Compound & Symmetry & Functional & Result \\
\hline
LiGeS2 & P-1 & DFT (r2SCAN) & total magnetic moment per atom 0.00 μB per atom \\
cubic CaF₂(111)/cubic GaP(111)B heterostructure, lattice match 2 & - & r2SCAN+rVV10 with HSE06 band edges & Ev(CaF₂) - Ev(GaP) -5.14 eV; Ec(CaF₂) - Ec(GaP) 2.14 eV \\